Relaxed structures from a DFT study of As on Ga's site at the perfect screw dislocation in GaP (F-43m)

They can include metastable forms and reference structures, such as a clean host or a free molecule. Learned potentials proposed many of the starting structures, and made any amorphous part.

The defect in the dipole's cell (AsGa287P288, charge -1, net moment 1 μB), relaxed in r2SCAN:
576
Lattice="20.4179 -18.8984 1.9269 19.8643 18.8984 -1.9277 0 0 15.4207" pbc="T T T"
Ga 28.945 9.837 -0.942
P 13.308 8.989 -0.722
P 26.706 9.098 -0.73
Ga 13.306 6.631 -0.646
Ga 15.533 9.793 -0.577
P 15.529 12.152 -0.551
Ga 24.451 13.037 -0.579
P 17.799 5.889 -0.48
P 24.488 5.943 -0.537
Ga 20.022 6.696 -0.464
P 20.01 9.058 -0.511
Ga 22.235 9.865 -0.549
P 22.225 12.228 -0.494
Ga 17.749 12.96 -0.463
Ga 17.831 3.531 -0.335
P 17.727 15.318 -0.328
Ga 19.937 16.138 -0.295
P 13.645 -0.484 0.048
Ga 15.797 0.366 -0.036
Ga 39.135 0.383 0.015
P 19.865 18.492 -0.041
P 26.87 -0.377 0.126
Ga 5.562 0.461 0.094
P 24.724 -3.511 0.393
Ga 13.579 -2.841 0.37
P 5.473 2.808 0.368
Ga 34.55 3.456 0.401
Ga 26.97 -2.727 0.507
P 32.333 2.62 0.56
Ga 7.699 3.558 0.608
Ga 11.35 -6.052 0.741
P 11.396 -3.733 0.662
P 7.7 5.928 0.711
P 29.218 -6.662 0.811
As 29.01 0.259 0.75
Ga 30.072 6.675 0.856
P 9.937 9.042 0.946
P 30.079 9.043 0.938
Ga 9.932 6.676 1.027
P 9.089 -6.698 1.069
Ga 31.431 -5.856 1.125
P 31.393 -3.458 1.177
Ga 27.859 3.618 1.198
P 27.827 5.971 1.161
Ga 12.176 9.799 1.154
Ga 25.591 9.887 1.234
P 12.241 2.68 1.296
P 14.441 5.856 1.323
P 25.59 12.254 1.303
Ga 6.769 -2.661 1.447
Ga 16.667 6.658 1.423
Ga 23.369 6.726 1.396
P 16.658 9.019 1.366
P 23.361 9.09 1.364
Ga 18.882 9.825 1.416
Ga 14.399 12.943 1.358
P 4.556 -3.497 1.512
Ga 33.639 -2.785 1.5
P 10.306 -0.551 1.504
P 25.637 2.791 1.537
Ga 14.457 3.494 1.472
P 21.144 5.918 1.472
P 18.872 12.185 1.458
Ga 21.092 12.995 1.456
P 18.954 2.741 1.629
Ga 21.17 3.557 1.614
P 21.061 15.354 1.603
P 33.473 -0.436 1.786
Ga 12.445 0.355 1.849
P 23.415 -0.387 1.94
Ga 2.191 0.422 1.919
Ga 19.038 0.388 1.906
Ga 25.592 0.432 1.902
Ga 35.727 0.356 1.91
P 16.831 -0.434 1.954
P 6.689 -0.322 2
P 19.215 -16.158 2.195
Ga 21.429 -15.339 2.212
P 21.34 -3.549 2.212
Ga 16.891 -2.791 2.193
P 21.41 -12.979 2.348
P 14.676 -3.604 2.316
Ga 23.557 -2.736 2.254
P 35.713 2.705 2.279
Ga 4.356 3.586 2.307
Ga 16.923 -12.256 2.391
Ga 23.632 -12.174 2.422
P 16.926 -9.89 2.443
Ga 19.151 -9.081 2.397
P 19.146 -6.718 2.351
Ga 14.683 -5.965 2.443
Ga 21.368 -5.908 2.358
P 14.697 -13.065 2.483
P 23.633 -9.811 2.453
P 25.862 -6.644 2.517
Ga 10.199 -2.8 2.499
Ga 12.454 -9.113 2.648
Ga 25.859 -9.004 2.583
P 28.123 -3.493 2.557
P 8.826 2.886 2.622
Ga 31.215 3.484 2.612
P 12.46 -6.754 2.665
Ga 28.104 -5.865 2.697
P 31.209 5.861 2.72
Ga 8.746 0.566 2.895
Ga 28.949 9.852 2.914
P 32.592 -6.741 3.05
P 11.08 5.871 3.021
Ga 7.965 -5.861 3.056
Ga 11.08 3.5 3.12
Ga 26.712 6.735 3.128
P 13.301 9.014 3.128
P 26.71 9.1 3.132
P 7.988 -3.483 3.216
Ga 30.334 -2.769 3.197
Ga 28.725 0.599 3.21
P 28.95 2.916 3.155
Ga 13.31 6.65 3.207
P 24.485 5.947 3.319
P 20.007 9.051 3.344
Ga 15.53 9.8 3.275
Ga 22.232 9.859 3.306
P 15.524 12.161 3.298
Ga 24.449 13.029 3.27
P 34.805 -3.597 3.401
P 17.792 5.877 3.375
Ga 20.016 6.689 3.39
P 22.224 12.221 3.359
Ga 17.746 12.965 3.39
Ga 37.018 -2.788 3.537
Ga 3.408 -2.722 3.496
P 15.594 2.702 3.46
Ga 17.817 3.516 3.522
Ga 24.508 3.585 3.45
P 17.721 15.326 3.524
P 22.29 2.776 3.564
Ga 19.932 16.143 3.561
P 3.267 -0.376 3.825
P 36.949 -0.432 3.773
Ga 15.638 0.356 3.824
Ga 22.335 0.422 3.841
Ga 39.156 0.386 3.833
P 19.85 18.499 3.82
P 13.39 -0.458 3.922
P 20.146 -0.408 3.86
P 26.708 -0.351 3.878
Ga 5.447 0.428 3.913
Ga 32.556 0.355 3.879
P 22.56 -16.123 4.116
P 18.009 -3.583 4.135
Ga 20.221 -2.764 4.111
Ga 18.072 -15.386 4.151
P 24.686 -3.512 4.247
Ga 13.528 -2.809 4.224
P 5.485 2.798 4.224
P 18.057 -13.022 4.296
Ga 20.28 -12.211 4.283
P 20.276 -9.849 4.326
P 22.494 -6.68 4.311
Ga 18.028 -5.943 4.273
Ga 26.905 -2.696 4.342
P 30.422 -0.559 4.308
Ga 34.586 3.489 4.272
P 24.756 -12.954 4.356
Ga 15.808 -9.113 4.387
Ga 22.502 -9.042 4.365
P 15.808 -6.751 4.356
Ga 24.72 -5.873 4.402
P 32.371 2.679 4.445
Ga 13.578 -12.276 4.455
Ga 26.982 -12.167 4.528
P 13.585 -9.915 4.528
P 26.983 -9.811 4.533
P 11.281 -3.508 4.497
Ga 7.689 3.672 4.503
Ga 11.3 -5.905 4.589
P 7.683 6.001 4.58
P 29.232 -6.706 4.675
Ga 30.07 6.67 4.712
Ga 29.222 -9.063 4.754
P 9.943 9.042 4.807
P 30.077 9.039 4.788
P 9.081 -6.675 4.93
Ga 9.937 6.682 4.883
Ga 31.494 -6.043 4.982
P 31.533 -3.723 5.036
P 27.827 5.957 5.037
Ga 12.184 9.78 5.038
Ga 25.58 9.89 5.087
P 12.229 2.632 5.183
Ga 27.827 3.598 5.152
P 14.434 5.841 5.177
P 16.655 9.015 5.218
P 23.355 9.087 5.22
P 25.575 12.25 5.161
Ga 14.41 12.927 5.227
Ga 6.787 -2.697 5.276
Ga 14.451 3.471 5.338
P 21.139 5.919 5.328
Ga 16.661 6.651 5.278
Ga 23.363 6.723 5.253
Ga 18.881 9.824 5.269
P 18.873 12.187 5.309
Ga 21.096 13 5.308
P 4.562 -3.51 5.361
Ga 33.716 -2.84 5.353
P 25.607 2.81 5.4
Ga 8.719 0.523 5.513
P 18.952 2.741 5.483
Ga 21.167 3.559 5.471
P 21.069 15.361 5.453
P 33.767 -0.484 5.676
Ga 19.019 0.386 5.739
P 6.579 -0.371 5.789
P 16.823 -0.441 5.755
P 23.432 -0.371 5.807
Ga 2.191 0.423 5.801
Ga 35.922 0.359 5.768
Ga 25.624 0.463 5.754
Ga 12.361 0.32 5.919
P 19.217 -16.159 6.042
Ga 16.88 -2.796 6.036
Ga 21.431 -15.344 6.061
P 14.668 -3.612 6.141
P 21.339 -3.544 6.075
Ga 23.553 -2.722 6.121
P 35.752 2.702 6.132
Ga 4.354 3.585 6.146
P 21.411 -12.984 6.201
Ga 16.932 -12.245 6.249
P 19.146 -6.714 6.212
Ga 21.368 -5.905 6.218
Ga 23.634 -12.177 6.277
P 16.93 -9.881 6.304
P 23.628 -9.818 6.307
Ga 19.153 -9.076 6.255
Ga 14.68 -5.972 6.284
P 14.708 -13.045 6.35
Ga 25.858 -9.028 6.433
P 25.852 -6.667 6.364
P 28.09 -3.527 6.368
P 8.821 2.762 6.412
Ga 12.45 -9.116 6.471
P 12.452 -6.754 6.461
Ga 28.088 -5.889 6.534
Ga 31.177 3.494 6.498
Ga 10.199 -2.893 6.567
P 30.443 -0.584 6.6
P 31.202 5.867 6.581
Ga 28.945 9.84 6.77
Ga 7.945 -5.873 6.923
Ga 30.352 -2.915 6.865
P 10.296 -0.568 6.91
P 11.066 5.865 6.874
P 32.606 -6.769 6.96
P 28.954 2.77 7.026
Ga 11.04 3.499 6.951
Ga 26.697 6.76 6.978
P 13.31 8.983 6.991
P 26.701 9.112 6.983
P 7.949 -3.509 7.103
Ga 13.307 6.626 7.065
Ga 15.534 9.787 7.133
Ga 24.449 13.04 7.129
P 17.798 5.889 7.232
P 24.48 5.951 7.178
Ga 20.021 6.696 7.249
P 20.008 9.058 7.201
Ga 22.233 9.867 7.162
P 15.532 12.146 7.161
P 22.223 12.23 7.217
Ga 17.751 12.958 7.248
P 34.822 -3.615 7.286
Ga 3.419 -2.712 7.346
P 15.62 2.709 7.324
Ga 24.5 3.59 7.33
Ga 37.029 -2.797 7.405
P 22.282 2.778 7.423
Ga 17.832 3.53 7.381
P 17.732 15.316 7.386
Ga 19.941 16.138 7.417
Ga 32.506 0.308 7.544
P 3.344 -0.363 7.687
P 20.113 -0.403 7.718
P 26.705 -0.381 7.7
P 36.979 -0.443 7.681
Ga 15.802 0.367 7.683
Ga 22.314 0.422 7.695
Ga 39.165 0.386 7.715
P 19.866 18.493 7.674
P 13.649 -0.483 7.764
Ga 5.561 0.461 7.804
Ga 28.842 0.536 7.932
P 22.555 -16.12 7.974
Ga 18.095 -15.374 8.008
P 17.993 -3.576 7.99
Ga 20.208 -2.759 7.967
Ga 20.288 -12.207 8.137
Ga 18.019 -5.937 8.13
P 24.699 -3.52 8.096
Ga 13.581 -2.84 8.082
P 5.473 2.807 8.078
Ga 34.581 3.464 8.113
P 18.068 -13.015 8.151
P 24.758 -12.953 8.214
P 20.281 -9.847 8.181
Ga 15.8 -9.105 8.245
Ga 22.505 -9.041 8.22
P 15.796 -6.741 8.213
P 22.497 -6.681 8.166
Ga 26.927 -2.71 8.195
Ga 13.572 -12.258 8.316
Ga 24.724 -5.878 8.254
P 32.364 2.627 8.269
Ga 7.698 3.556 8.318
Ga 26.978 -12.15 8.412
P 13.569 -9.886 8.384
P 26.983 -9.797 8.402
P 11.398 -3.732 8.373
P 7.699 5.926 8.422
P 29.226 -6.69 8.522
Ga 11.351 -6.051 8.451
Ga 29.227 -9.053 8.61
Ga 30.079 6.684 8.575
P 30.082 9.051 8.649
Ga 9.932 6.672 8.74
P 9.938 9.036 8.662
P 9.09 -6.696 8.779
Ga 31.461 -5.946 8.835
P 31.463 -3.581 8.88
P 27.825 6.005 8.873
Ga 12.179 9.784 8.875
Ga 25.586 9.899 8.946
P 12.241 2.681 9.009
Ga 27.848 3.67 8.957
P 14.44 5.858 9.038
P 25.588 12.264 9.014
Ga 16.666 6.659 9.136
Ga 23.365 6.733 9.112
P 16.656 9.02 9.081
P 23.359 9.096 9.076
Ga 18.881 9.826 9.129
Ga 14.402 12.932 9.073
P 4.554 -3.494 9.223
Ga 33.685 -2.817 9.202
Ga 6.767 -2.66 9.158
P 10.306 -0.549 9.214
P 25.64 2.798 9.245
Ga 14.457 3.497 9.186
P 21.143 5.921 9.187
P 18.869 12.186 9.172
Ga 21.09 12.997 9.169
P 18.957 2.743 9.348
Ga 21.173 3.559 9.337
P 21.057 15.355 9.319
P 33.589 -0.467 9.497
Ga 2.192 0.422 9.632
Ga 12.445 0.356 9.561
Ga 19.046 0.39 9.644
Ga 25.615 0.427 9.593
Ga 35.806 0.353 9.61
P 16.837 -0.431 9.679
P 23.427 -0.377 9.655
P 6.686 -0.321 9.712
P 19.224 -16.157 9.904
Ga 21.435 -15.337 9.922
P 21.342 -3.546 9.923
Ga 16.893 -2.789 9.91
P 14.678 -3.602 10.03
Ga 23.559 -2.727 9.967
P 35.729 2.701 9.992
Ga 4.357 3.587 10.018
P 21.412 -12.977 10.058
Ga 16.93 -12.252 10.101
Ga 23.634 -12.173 10.133
Ga 19.153 -9.078 10.108
P 19.147 -6.715 10.062
Ga 21.369 -5.904 10.069
P 14.705 -13.061 10.195
P 16.929 -9.886 10.154
P 23.633 -9.81 10.163
P 25.864 -6.645 10.221
Ga 14.685 -5.962 10.156
P 28.133 -3.495 10.224
Ga 10.199 -2.798 10.209
Ga 25.859 -9.004 10.292
P 8.825 2.887 10.333
Ga 31.223 3.493 10.335
Ga 12.457 -9.108 10.361
P 12.462 -6.751 10.377
Ga 28.104 -5.86 10.389
P 31.222 5.869 10.431
Ga 28.95 0.555 10.476
Ga 8.744 0.566 10.605
Ga 28.951 9.858 10.626
P 11.079 5.873 10.735
P 32.599 -6.763 10.783
Ga 7.965 -5.857 10.766
Ga 30.387 -2.82 10.818
P 28.982 2.875 10.827
Ga 11.078 3.501 10.833
Ga 26.71 6.757 10.844
P 26.709 9.116 10.841
P 7.989 -3.48 10.927
Ga 13.308 6.653 10.925
P 13.298 9.018 10.853
P 24.49 5.954 11.029
Ga 15.529 9.802 10.991
Ga 22.231 9.861 11.019
P 15.519 12.162 11.019
Ga 24.448 13.031 10.983
P 34.812 -3.61 11.123
P 17.791 5.879 11.087
Ga 20.015 6.692 11.103
P 20.006 9.053 11.056
P 22.223 12.223 11.071
Ga 17.741 12.967 11.106
Ga 3.405 -2.722 11.209
P 15.594 2.704 11.173
Ga 17.817 3.518 11.236
Ga 24.526 3.591 11.163
P 17.712 15.326 11.246
Ga 37.019 -2.792 11.252
P 22.309 2.778 11.281
Ga 19.924 16.143 11.278
P 3.263 -0.376 11.54
P 36.954 -0.437 11.504
P 26.898 -0.314 11.481
Ga 32.601 0.333 11.539
Ga 15.636 0.358 11.54
P 19.841 18.498 11.544
P 13.388 -0.456 11.635
P 20.196 -0.398 11.591
Ga 5.444 0.429 11.626
Ga 22.408 0.425 11.586
Ga 39.156 0.384 11.554
P 30.513 -0.644 11.688
P 22.56 -16.122 11.829
P 18.022 -3.576 11.848
Ga 20.238 -2.755 11.828
Ga 18.082 -15.382 11.863
P 24.718 -3.493 11.942
Ga 13.529 -2.807 11.936
P 5.484 2.8 11.935
P 18.063 -13.018 12.008
Ga 20.285 -12.206 11.995
P 20.281 -9.843 12.037
P 22.505 -6.67 12.019
Ga 18.036 -5.936 11.986
Ga 26.943 -2.657 12.016
Ga 34.577 3.482 11.985
P 24.756 -12.953 12.066
Ga 15.814 -9.107 12.099
Ga 22.507 -9.033 12.075
P 15.815 -6.746 12.067
Ga 24.733 -5.856 12.106
Ga 13.588 -12.269 12.168
Ga 26.981 -12.164 12.238
P 13.592 -9.908 12.239
P 26.983 -9.808 12.243
P 11.281 -3.505 12.208
P 32.372 2.657 12.154
Ga 7.688 3.675 12.214
Ga 11.302 -5.901 12.3
P 7.683 6.005 12.291
P 29.228 -6.695 12.378
Ga 30.077 6.679 12.423
Ga 29.219 -9.052 12.461
P 30.083 9.047 12.497
P 9.939 9.054 12.518
P 9.082 -6.67 12.64
Ga 9.936 6.691 12.594
Ga 31.485 -6.022 12.701
P 31.509 -3.709 12.747
P 27.841 5.96 12.725
Ga 12.175 9.804 12.759
Ga 25.582 9.89 12.801
P 12.227 2.633 12.893
Ga 27.891 3.596 12.852
P 14.433 5.841 12.89
P 16.656 9.016 12.93
P 23.357 9.086 12.931
P 25.576 12.25 12.873
Ga 14.396 12.942 12.944
Ga 6.786 -2.696 12.987
Ga 14.449 3.472 13.048
P 21.142 5.92 13.038
Ga 16.66 6.653 12.99
Ga 23.367 6.723 12.965
Ga 18.881 9.826 12.981
P 18.873 12.188 13.022
Ga 21.096 13 13.02
P 4.561 -3.509 13.073
Ga 33.689 -2.836 13.058
P 25.657 2.835 13.101
Ga 8.717 0.524 13.224
P 18.957 2.742 13.193
Ga 21.174 3.56 13.179
P 21.068 15.361 13.165
P 33.724 -0.49 13.403
Ga 19.032 0.387 13.449
Ga 25.873 0.503 13.425
P 6.578 -0.37 13.5
P 16.832 -0.439 13.464
P 23.61 -0.346 13.536
Ga 35.879 0.348 13.493
Ga 2.184 0.422 13.518
Ga 12.355 0.321 13.629
Ga 16.885 -2.793 13.746
P 19.217 -16.159 13.757
Ga 21.431 -15.343 13.774
P 21.374 -3.527 13.785
Ga 23.601 -2.705 13.828
P 35.739 2.696 13.847
P 21.413 -12.982 13.912
P 19.159 -6.705 13.923
Ga 21.385 -5.891 13.927
P 14.673 -3.609 13.851
Ga 4.353 3.587 13.858
Ga 16.934 -12.243 13.96
Ga 23.635 -12.173 13.988
P 16.935 -9.878 14.015
P 23.632 -9.812 14.017
Ga 19.159 -9.069 13.966
Ga 14.684 -5.969 13.995
P 14.712 -13.047 14.061
Ga 25.861 -9.016 14.142
P 25.859 -6.655 14.071
P 28.097 -3.494 14.06
P 30.234 -0.406 14.071
P 8.821 2.763 14.122
Ga 12.455 -9.11 14.181
P 12.455 -6.749 14.171
Ga 28.091 -5.854 14.233
Ga 31.129 3.481 14.215
Ga 10.198 -2.892 14.277
P 31.201 5.864 14.288
Ga 30.332 -2.718 14.51
Ga 7.945 -5.873 14.634
P 10.292 -0.567 14.62
P 11.066 5.868 14.583
P 32.587 -6.738 14.688
P 28.946 2.691 14.718
Ga 11.04 3.502 14.661
Ga 26.712 6.741 14.681
P 7.949 -3.509 14.813
P 34.79 -3.602 15.007
P 15.619 2.708 15.03
Ga 24.514 3.579 15.028
Ga 37.001 -2.794 15.123
Ga 3.419 -2.713 15.057
P 22.292 2.776 15.126
Ga 32.305 0.28 15.205
P 3.345 -0.364 15.399
P 20.147 -0.4 15.412
P 36.939 -0.441 15.411
Ga 22.365 0.42 15.374
P 22.554 -16.12 15.687
Ga 18.083 -15.378 15.72
P 18.003 -3.572 15.697
Ga 20.221 -2.756 15.67
Ga 20.286 -12.207 15.848
Ga 18.024 -5.934 15.838
P 18.066 -13.017 15.863
P 24.759 -12.95 15.924
P 20.283 -9.845 15.892
Ga 22.508 -9.037 15.931
P 15.8 -6.739 15.922
P 22.506 -6.676 15.877
Ga 13.567 -12.258 16.024
Ga 15.802 -9.103 15.955
Ga 24.734 -5.872 15.964
Ga 26.979 -12.143 16.122
P 13.571 -9.885 16.093
P 26.985 -9.787 16.111
Ga 29.226 -9.031 16.319
